Calculated properties

r2SCAN+U run on KFeF5 in P4/mmm finished: net spin moment = 0.00 μB per atom
hybrid DFT (HSE06) run on Ge5Hf11O32 in P2 finished: net spin moment = 0.00 μB per atom
DFT (r2SCAN) run on B2CGd in Cmmm finished: net spin moment = 0.00 μB per atom
DFT (r2SCAN) run on Pb2ZnF6 in Fm-3m finished: net spin moment = 0.00 μB per atom
DFT (r2SCAN) run on N5ScTi2Zr in Cm finished: net spin moment = 0.00 μB per atom
DFT-PBE run on AlMnRu in P3m1 finished: net spin moment = 0.05 μB per atom
DFT (r2SCAN) run on Al2NNb3 in P4132 finished: net spin moment = 0.00 μB per atom
DFT (r2SCAN) run on CN3V4 in P63/mmc finished: net spin moment = 0.00 μB per atom